{"formula": "InGaZnO4", "sg": "P2/m, no. 10", "case": "S dopant on an O site, Ga and Zn ordered in rows, charge 0, on the O site with 1 Ga at 1.94 Å and 3 In at 2.21 to 2.23 Å, atom: In with 5 O at 2.13 to 2.26 Å and 1 S at 2.46 Å, 2.5 Å from the defect", "xc": "r²SCAN ΔSCF", "remark": "such values missed their lab check, which had only other elements", "core-level In 3d binding-energy shift (relative to the same site in the perfect crystal) [eV]": -0.02, "core-level In 3d binding-energy shift (relative to the mean over In's sites in the perfect crystal) [eV]": 0.01, "initial-state part of the In 3d shift (relative to the same site in the perfect crystal) [eV]": 0.13, "final-state (screening) part of the In 3d shift (relative to the same site in the perfect crystal) [eV]": -0.15}
{"formula": "InP", "case": "H interstitial defect, charge +1, atom: In with 1 H at 2.14 Å and 3 P at 2.50 Å, 2.1 Å from the defect", "xc": "HSE06 ΔSCF on r²SCAN geometries", "remark": "such values missed their lab check, which had only other elements; one k-point can split like atoms by about 0.3 eV", "core-level In 3d binding-energy shift (relative to the perfect crystal) [eV]": 0.91}
{"formula": "amorphous In-Ga oxide (In:Ga = 3:1)", "case": "In atom (with a share of the trapped electrons; neighbours O at 2.10, 2.12, 2.21, 2.30 and 2.40 Å; nearest metal In at 2.80 Å; 2.69 Å from the defect) at interstitial H (charge -1; as a hydroxyl; nearest metals In at 2.7 Å, In at 2.7 Å, In at 2.7 Å, In at 2.8 Å and In at 2.9 Å)", "xc": "LAK ΔSCF on r²SCAN geometries", "remark": "not checked against measurements; a learned potential made the glass; it may ionize in a larger cell; metals trap two of the electrons, and in HSE06 such forms are almost never as stable as charge +1; without the cell's charged background, about 0.2 eV higher per unit of positive charge", "core-level In 3d binding-energy shift (relative to its element's mean in the defect-free film) [eV]": -0.91}
{"formula": "In-Ga-Zn oxide (amorphous, 5:1:3 metal atomic ratio)", "case": "In atom (neighbours O at 2.04, 2.11, 2.22 and 2.23 Å; H at 1.84 Å; nearest metal In at 3.14 Å; 1.84 Å from the defect) at an O vacancy holding one H (charge -1; as H on metal; the missing O was bonded to 2 In, 1 Ga and 1 Zn; nearest metals In at 1.8 Å, In at 1.9 Å, In at 2.7 Å, In at 3.3 Å and Ga at 3.6 Å)", "xc": "HSE06 ΔSCF on r²SCAN geometries", "remark": "not checked against measurements; a learned potential made the glass; it may ionize in a larger cell; metals trap two of the electrons, and in HSE06 such forms are almost never as stable as charge +1; without the cell's charged background, about 0.2 eV higher per unit of positive charge", "core-level In 3d binding-energy shift (relative to its element's mean in the defect-free film) [eV]": -0.05}
{"formula": "In-Ga-Zn oxide (amorphous, 3:1:2 metal atomic ratio)", "case": "In atom (neighbours O at 2.07, 2.11, 2.11 and 2.16 Å; nearest metal Zn at 3.16 Å; 2.31 Å from the defect) at an O vacancy (charge +2; the missing O was bonded to 3 In and 1 Ga; nearest metals Ga at 2.2 Å, In at 2.3 Å, In at 2.4 Å, In at 2.5 Å and Zn at 3.2 Å)", "xc": "LAK ΔSCF on r²SCAN geometries", "remark": "not checked against measurements; a learned potential made the glass; without the cell's charged background, about 0.2 eV higher per unit of positive charge", "core-level In 3d binding-energy shift (relative to its element's mean in the defect-free film) [eV]": 0.71}
{"formula": "In-Ga-Zn oxide (amorphous, 1:3:6 metal atomic ratio)", "case": "In atom (with a share of the trapped electrons; neighbours O at 2.05, 2.15, 2.21 and 2.24 Å; nearest metal Ga at 2.60 Å; 4.67 Å from the defect) at an O vacancy holding one H (charge -1; as H on metal; the missing O was bonded to 2 In, 1 Ga and 1 Zn; nearest metals In at 2.0 Å, Zn at 2.0 Å, Ga at 2.5 Å, In at 2.6 Å and Zn at 3.1 Å)", "xc": "HSE06 ΔSCF on r²SCAN geometries", "remark": "not checked against measurements; a learned potential made the glass; the structure isn't a minimum in HSE06; metals trap two of the electrons, and in HSE06 such forms are almost never as stable as charge +1; includes a lasting rearrangement of the glass; without the cell's charged background, about 0.2 eV higher per unit of positive charge", "core-level In 3d binding-energy shift (relative to its element's mean in the defect-free film) [eV]": -0.45}
{"formula": "amorphous In-Zn oxide (In:Zn = 1:5)", "case": "In atom (with a share of the trapped electrons; neighbours O at 2.13, 2.14, 2.14 and 2.21 Å; nearest metal Zn at 2.66 Å; 2.18 Å from the defect) at an O vacancy (charge 0; the missing O was bonded to 1 In and 3 Zn; nearest metals Zn at 1.6 Å, Zn at 1.7 Å, In at 2.2 Å, Zn at 2.6 Å and Zn at 3.1 Å)", "xc": "HSE06 ΔSCF on r²SCAN geometries", "remark": "not checked against measurements; a learned potential made the glass", "core-level In 3d binding-energy shift (relative to its element's mean in the defect-free film) [eV]": -0.35}
{"formula": "In-Ga-Zn oxide (amorphous, 2:1:1 metal atomic ratio)", "case": "In atom (with a share of the trapped electrons; neighbours O at 2.11, 2.20, 2.23, 2.37 and 2.41 Å; nearest metal Ga at 2.87 Å; 1.83 Å from the defect) at an O vacancy (charge 0; the missing O was bonded to 1 In, 1 Ga and 1 Zn; nearest metals Ga at 1.4 Å, In at 1.8 Å, Zn at 2.0 Å, In at 3.6 Å and In at 3.8 Å)", "xc": "HSE06 ΔSCF on r²SCAN geometries", "remark": "not checked against measurements; a learned potential made the glass", "core-level In 3d binding-energy shift (relative to its element's mean in the defect-free film) [eV]": -0.49}